Calculated properties

When a substitutional boron atom next to an interstitial iron atom in Si (charge +1, Cs but nearly C3v symmetry, local vibrational mode: the highest of 2) is calculated with RPBE at r2SCAN's lattice, the harmonic wavenumber for a supercell of 64 lattice sites with single-k-point sampling is 628 cm⁻¹.
When the band of the bend of OH bonded to Si (mixed with the motion of the slab's own bonds; the lower in wavenumber of 2 such; one mode per cell) at the reacting site before the step O-H* + Si(nPr)Cl3 → O-Si(nPr)Cl2* + HCl on amorphous SiO2 with 4.1 OH per nm² (1.5 nm² cell) is calculated with rev-vdW-DF2 (remark: such values missed their lab check in r2SCAN+rVV10; one small patch, and a learned potential made the glass; less sure, as it couples to atoms that were held), the harmonic frequency ω is 817 cm⁻¹.
We ran RPBE on oxygen on the selenium site next to oxygen on the selenium site in 2H-Se₂W (2H polytype, at the measured lattice, charge 0, D3h symmetry, local vibrational mode: the 3rd highest of 4, shared by the defect's O and O, 2-fold degenerate) and found that its harmonic frequency ω is 465 cm⁻¹.
When the band of the symmetric C-H stretch of CH3 bonded to C (2 modes per cell) at the reacting site before the step N-Hf(NH2)(NEtMe)2* + NH3 → N-Hf(NH2)2(NEtMe)* + HNEtMe (earlier: Hf(NEtMe)4 binds at N-H and loses NEtMe as HNEtMe, then NH3 replaces the grafted group's NEtMe with NH2, releasing HNEtMe) on β-Si3N4(0001) with 6.0 NH2 and 6.0 NH per nm² (1.5 nm² cell) is calculated with DFT-PBEsol (remark: such values missed their lab check in r2SCAN+rVV10), the intensity-weighted ⟨ν̃_harm⟩ is 2935 cm⁻¹.
When phosphorus on the germanium site next to phosphorus on the silicon site in zinc-blende Si₀.₅Ge₀.₅ (an ordered alloy, charge 0, C3v symmetry, local vibrational mode: the only one, 2-fold degenerate) is calculated with RPBE at r2SCAN's lattice, the harmonic wavenumber for a supercell of 64 lattice sites with single-k-point sampling is 456 cm⁻¹.
We ran DFT (r2SCAN) on Zr on La's site next to interstitial O in hexagonal La2O3 [P-3m1] (charge +1, at a 6-fold site of O, C1 symmetry, local vibrational mode: the only one found about its light atoms, mainly a stretch of O-O) (remark: its lab check passed, but had no case like this) and found that its harmonic frequency ω is 917 cm⁻¹, its ¹⁸O-labelled mode wavenumber in the harmonic approximation (label replacing the ¹⁶O of the defect) is 891 cm⁻¹ and its harmonic wavenumber after ¹⁶O → ¹⁸O isotope substitution at an O site 1.46 Å from the defect O atom is 892 cm⁻¹.
When scandium on the gallium site next to silicon on the gallium site in GaN (charge +1, C1 symmetry, local vibrational mode: the highest of 7, mainly a stretch of N-Si) is calculated with HSE06 at r2SCAN's lattice, the harmonic frequency ω is 817 cm⁻¹.
We ran HSE06 at r2SCAN's lattice on Be on Al's site next to a vacancy of As in zinc-blende AlAs [F-43m] (charge -1, Cs symmetry, local vibrational mode: the 2nd highest of 3) and found that its harmonic wavenumber for a supercell of 64 lattice sites with single-k-point sampling is 547 cm⁻¹.
We ran DFT-PBEsol on the band of the rock of CH3 bonded to Si (the highest in wavenumber of 3 such; 3 modes per cell) at the reacting site before the step SiMe3* → SiMe2* + Me* (earlier: SiMe3(NMe2) dissociates at its bond to NMe2) on bare Ir(111) (1.0 nm² cell) (remark: such values missed their lab check in r2SCAN+rVV10) and found that its intensity-weighted ⟨ν̃_harm⟩ is 787 cm⁻¹.
We ran rev-vdW-DF2 on the band of the skeletal bend at Si bonded to two C, N and O (mixed with the skeletal bend at Hf bonded to N and six O; the lower in wavenumber of 2 such; one mode per cell) at the reacting site after the step SiMe2(NMe2)2 → SiMe2(NMe2)* + NMe2* on clean (-111) facet of m-HfO₂ (1.3 nm² per periodic cell) (remark: such values missed their lab check in r2SCAN+rVV10; the product may have lower forms; less sure, as it couples to atoms that were held) and found that its harmonic frequency ω is 359 cm⁻¹.
When the band of the Ga-O stretch of O bonded to Ga and Hf (mixed with the Hf-O stretch of O bonded to Ga and Hf; one mode per cell) at the reacting site after the step O-H* + HfCl4 → O-HfCl3* + HCl on a-InGaZnO₄ terminated by OH at an areal density of 6.9 nm⁻² (1.2 nm² per periodic cell) is calculated with DFT-PBEsol (remark: such values missed their lab check in r2SCAN+rVV10; one small patch, and a learned potential made the glass; the product may have lower forms), the harmonic frequency ω is 467 cm⁻¹.
We ran r2SCAN+rVV10 on the band of the antisymmetric Sn-O stretch of O bonded to Mo and three Sn (mixed with the Sn-O stretch of O bonded to Mo and Sn; the lower in wavenumber of 2 such; one mode per cell) at the reacting site after the step MoO2Cl2 → MoO2Cl* + Cl* on bare rutile SnO₂(110) (1.3 nm² per periodic cell) (remark: such values missed their lab check in r2SCAN+rVV10; the product may have lower forms) and found that its harmonic frequency ω is 530 cm⁻¹.
When a missing cadmium atom next to an interstitial hydrogen atom in CdTe (charge -1, C3v symmetry, local vibrational mode: the 2nd highest of 2, a bend or wag of H across its bond to Te, 2-fold degenerate) is calculated with DFT (r2SCAN), the harmonic frequency ω is 379 cm⁻¹, the harmonic wavenumber for a supercell of 64 lattice sites with single-k-point sampling is 381 cm⁻¹ and the harmonic wavenumber with deuterium substituted for the hydrogen atom of the defect is 271 cm⁻¹.
We ran DFT (r2SCAN) on aluminum on the zinc site next to aluminum on the zinc site in TeZn (charge 0, Cs symmetry, local vibrational mode: the 5th highest of 5, shared by the defect's Al and Al) and found that its harmonic frequency ω is 225 cm⁻¹.
When the band of the Ge-H stretch of GeH bonded to three Ge (one mode per cell) beside the reacting site before the step SiH3CH3(g) → SiH2CH3* + H* (at two bonded surface atoms (bare Ge and bare Ge)) on otherwise H-terminated Ge(110) (1.4 nm² per periodic cell) is calculated with rev-vdW-DF2, the harmonic frequency ω is 1924 cm⁻¹.
When the band of the Hf-Cl stretch of Cl bonded to Hf (one mode per cell) at the reacting site after the step O-H* + HfCl4 → O-HfCl3* + HCl on amorphous Al2O3 with 7.2 OH per nm² (1.1 nm² cell) is calculated with rev-vdW-DF2 (remark: such values missed their lab check in r2SCAN+rVV10; one small patch, and a learned potential made the glass; other bonds also changed, which the equation doesn't show; the product may have lower forms; less sure, as it couples to atoms that were held), the harmonic frequency ω is 346 cm⁻¹.